{"compound": "cubic Zn3MgSe4", "space_group": "P-43m, no. 215", "system": "C-for-Mg substitution (C(Mg)), an ordered alloy", "method": "hybrid DFT (HSE06)", "highest stable charge state [e]": 2}
{"compound": "cubic Zn7MgSe8", "space_group": "F-43m, no. 216", "system": "Sc-for-Zn substitution (Sc(Zn)), an ordered alloy, on the 4b site with 4 Se neighbours at a mean 2.47 Å", "method": "DD-RSH-CAM", "remark": "a further charge may be stable; this method missed its lab check", "highest stable charge state [e]": 1, "lowest stable charge state [e]": 0.00}
{"compound": "zinc blende GaP", "system": "Br-for-P substitution (Br(P))", "method": "DD-RSH-CAM", "highest stable charge state [e]": 2, "lowest stable charge state [e]": 0.00}
{"compound": "tetragonal Al2SbAs", "space_group": "P-4m2, no. 115", "system": "B interstitial (B(i)), an ordered alloy", "method": "r2SCAN+rVV10 with HSE06 band edges", "remark": "a lower state may be missing", "highest stable charge state [e]": 1, "lowest stable charge state [e]": -1}
{"compound": "ZrHfO4", "space_group": "Cmmm, no. 65", "system": "Pt-for-Zr substitution (Pt(Zr))", "method": "DD-RSH-CAM", "remark": "a further charge may be stable", "highest stable charge state [e]": 2, "lowest stable charge state [e]": -4}
{"compound": "rock-salt PbSe", "space_group": "Fm-3m", "system": "Hf on Pb's site", "method": "DD-RSH-CAM", "remark": "a further charge may be stable; this method missed its lab check", "highest stable charge state [e]": 2, "lowest stable charge state [e]": 0.00}
{"compound": "luzonite AlGa3As4", "space_group": "P-43m, no. 215", "system": "Be-for-Al substitution (Be(Al)), an ordered alloy", "method": "r2SCAN with HSE06 band edges", "remark": "this method missed its lab check", "highest stable charge state [e]": 0.00, "lowest stable charge state [e]": -1}
{"compound": "cubic Al3InAs4", "space_group": "P-43m, no. 215", "system": "Ru-for-In substitution (Ru(In)), an ordered alloy", "method": "DD-RSH-CAM", "highest stable charge state [e]": 1, "lowest stable charge state [e]": -2}
{"compound": "wurtzite BeO", "space_group": "P63mc", "system": "Fe on Be's site", "method": "DD-RSH-CAM", "remark": "the carriers may be the host's own; a charge may not be stable; a further charge may be stable; this method missed its lab check", "highest stable charge state [e]": 3}
{"compound": "tetragonal HfSiO4", "space_group": "I4_1/amd, no. 141", "system": "K-for-Hf substitution (K(Hf))", "method": "r2SCAN with HSE06 band edges", "remark": "a charge may not be stable; a further charge may be stable", "highest stable charge state [e]": 1}
{"compound": "orthorhombic perovskite ZrPbO3", "space_group": "Pbam, no. 55", "system": "Cr-for-Pb substitution (Cr(Pb)), on the 4g site with 4 O neighbours at a mean 2.50 Å", "method": "r2SCAN with HSE06 band edges", "remark": "a charge may not be stable; the carriers may be the host's own; a further charge may be stable; this method missed its lab check", "highest stable charge state [e]": 4}
{"compound": "orthorhombic ZnMgO2", "space_group": "Pmc2_1, no. 26", "system": "Sn-for-Mg substitution (Sn(Mg)), an ordered alloy", "method": "r2SCAN with HSE06 band edges", "remark": "a further charge may be stable", "highest stable charge state [e]": 2, "lowest stable charge state [e]": 0.00}
{"compound": "Al8SbAs7", "space_group": "F-43m", "system": "Ag on Al's site, an ordered alloy, on the 16e site with 4 As neighbours at a mean 2.48 Å", "method": "DD-RSH-CAM", "highest stable charge state [e]": 0.00, "lowest stable charge state [e]": -2}
{"compound": "γ-InSe", "system": "Ag interstitial (Ag(i))", "method": "hybrid DFT (HSE06)", "remark": "a lower state may be missing; this method missed its lab check", "highest stable charge state [e]": 1, "lowest stable charge state [e]": 0.00}
{"compound": "tetragonal HfO2", "space_group": "P4_2/nmc, no. 137", "system": "Ag-for-Hf substitution (Ag(Hf))", "method": "DD-RSH-CAM", "remark": "a further charge may be stable", "highest stable charge state [e]": 1, "lowest stable charge state [e]": -4}
{"compound": "rhombohedral GaInZnO4", "space_group": "R3m, no. 160", "system": "Gd-for-In substitution (Gd(In))", "method": "DD-RSH-CAM", "remark": "the carriers may be the host's own; a charge may not be stable; a further charge may be stable", "highest stable charge state [e]": 1}
{"compound": "tetragonal MgF2", "system": "Br-for-F substitution (Br(F))", "method": "hybrid DFT (HSE06)", "remark": "the carriers may be the host's own; a charge may not be stable", "highest stable charge state [e]": 4}
{"compound": "rhombohedral Bi3SbTe6", "space_group": "R-3m, no. 166", "system": "Cu interstitial (Cu(i)), an ordered alloy", "method": "r2SCAN+rVV10 with HSE06 band edges", "remark": "a lower state may be missing; this method missed its lab check", "highest stable charge state [e]": 1, "lowest stable charge state [e]": 0.00}
{"compound": "tetragonal SnZn2O4", "space_group": "P4_122, no. 91", "system": "Ba-for-Sn substitution (Ba(Sn))", "method": "r2SCAN with HSE06 band edges", "remark": "the carriers may be the host's own; a charge may not be stable; a further charge may be stable", "highest stable charge state [e]": 3}
{"compound": "rhombohedral AlF3", "system": "Nb-for-Al substitution (Nb(Al))", "method": "r2SCAN with HSE06 band edges", "highest stable charge state [e]": 2, "lowest stable charge state [e]": -1}
{"compound": "ferroelectric NbLiO3", "space_group": "R3c, no. 161", "system": "Br-for-O substitution (Br(O))", "method": "DD-RSH-CAM", "remark": "a further charge may be stable; a lower state may be missing; this method missed its lab check", "highest stable charge state [e]": 7, "lowest stable charge state [e]": -1}
{"compound": "c-BN", "system": "Au-for-B substitution (Au(B))", "method": "r2SCAN with HSE06 band edges", "remark": "a charge may not be stable", "highest stable charge state [e]": 2}
{"compound": "cubic La2O3", "system": "Ca-for-La substitution (Ca(La)), on the 24d site with 6 O neighbours at a mean 2.45 Å", "method": "r2SCAN with HSE06 band edges", "remark": "a further charge may be stable; this method missed its lab check", "highest stable charge state [e]": 1, "lowest stable charge state [e]": -1}
{"compound": "Zn4SeS3", "space_group": "P-43m", "system": "interstitial Cl, an ordered alloy", "method": "r2SCAN with HSE06 band edges", "remark": "a lower state may be missing; the guest may have taken a host atom's site; a further charge may be stable", "highest stable charge state [e]": 1}
{"compound": "ordered GeSe₀.₇₅S₀.₂₅", "space_group": "P-1", "system": "Gd replacing Ge, ordered alloy, Wyckoff 2i, site coordination 1 S + 2 Se, d_avg = 2.53 Å", "method": "DD-RSH-CAM", "remark": "a further charge may be stable; this method missed its lab check", "highest stable charge state [e]": 1, "lowest stable charge state [e]": 0.00}
{"compound": "cubic TiSrO3", "space_group": "Pm-3m, no. 221", "system": "Sc-for-Ti substitution (Sc(Ti))", "method": "DD-RSH-CAM", "remark": "this method missed its lab check", "highest stable charge state [e]": 1, "lowest stable charge state [e]": -1}
{"compound": "zinc blende CdTe", "system": "O interstitial (O(i))", "method": "hybrid DFT (HSE06)", "remark": "a lower state may be missing; a further charge may be stable; a charge may not be stable; this method missed its lab check", "highest stable charge state [e]": 0.00, "lowest stable charge state [e]": -2}
{"compound": "greenockite (CdS)", "system": "Pd interstitial (Pd(i))", "method": "r2SCAN+rVV10 with HSE06 band edges", "remark": "a lower state may be missing; a further charge may be stable; a charge may not be stable", "highest stable charge state [e]": 2}
{"compound": "tetragonal perovskite TiBaO3", "system": "Cd-for-Ti substitution (Cd(Ti))", "method": "DD-RSH-CAM", "remark": "the perfect host is probably unstable at 0 K; a further charge may be stable", "highest stable charge state [e]": 0.00, "lowest stable charge state [e]": -2}
{"compound": "tetragonal AlGaSb2", "space_group": "P-4m2, no. 115", "system": "Na interstitial (Na(i)), an ordered alloy", "method": "hybrid DFT (HSE06)", "remark": "a lower state may be missing; this method missed its lab check", "highest stable charge state [e]": 1, "lowest stable charge state [e]": 0.00}
{"compound": "MgAl2O4 spinel", "space_group": "Fd-3m", "system": "P on O's site", "method": "hybrid DFT (HSE06)", "remark": "a further charge may be stable; not checked against measurements", "highest stable charge state [e]": 3, "lowest stable charge state [e]": -1}
{"compound": "galena (PbS)", "space_group": "Fm-3m", "system": "interstitial P", "method": "r2SCAN+rVV10 with HSE06 band edges", "remark": "a lower state may be missing; a further charge may be stable; this method missed its lab check", "highest stable charge state [e]": 3, "lowest stable charge state [e]": -1}